Calculated properties

* LuLaNa$_2$O$_4$ (space group I$\bar{4}$m2, No. 119): PBEsol directionally averaged hole effective mass (harmonic mean) 1.024 m_e
* CdMgSTe (space group Pmm2, No. 25): PBEsol directionally averaged hole effective mass (harmonic mean) 0.363 m_e
* beta-ZrNCl: r2SCAN directionally averaged hole effective mass (harmonic mean) 0.944 m_e
* Bi2Sb2Se3STe2 (space group Pm), sheet, 2 layers: PBE+D3 directionally averaged hole effective mass (harmonic mean) 0.822 m_e
* Au$_2$Cs$_2$I$_5$Cl (space group I4mm, No. 107): PBEsol directionally averaged hole effective mass (harmonic mean) 0.155 m_e, highest Gamma-point phonon wavenumber of the calculated cell 294.3 cm^-1, mixing enthalpy with respect to I4/mmm CsAuCl$_3$ and I4/mmm CsAuI$_3$ 1.834 meV atom⁻¹
* Sn$_3$SiS$_4$Se$_4$, sheet: r2SCAN directionally averaged hole effective mass (harmonic mean) 0.543 m_e, average in-plane Young's modulus Y$_{2D}$ 74.95 N/m
* LaLuSc2Al4O12 (space group C2/m): optB88-vdW directionally averaged hole effective mass (harmonic mean) 1.536 m_e
* HfLi$_2$Na$_6$O$_6$ (space group P1, No. 1): PBEsol (remark: doubtful) directionally averaged hole effective mass (harmonic mean) 5.715 m_e
* Mo$_3$WTeS$_4$Se$_3$ (space group Pm, No. 6): rev-vdW-DF2 directionally averaged hole effective mass (harmonic mean) 1.002 m_e, mixing enthalpy with respect to Pm WMo$_3$S$_5$Se$_3$ and Pm WMo$_3$Te$_5$Se$_3$ 0.661 meV atom⁻¹
* Li$_2$Na$_2$SeS$_3$ (space group P3m1, No. 156): revPBE directionally averaged hole effective mass (harmonic mean) 1.550 m_e
* Ge$_3$SeS$_5$ (space group C2, No. 5): GLLB-SC (remark: doubtful) directionally averaged hole effective mass (harmonic mean) 2.586 m_e
* GaTe (space group R3m, No. 160), sheet, 2 ML: optB88-vdW directionally averaged hole effective mass (harmonic mean) 1.284 m_e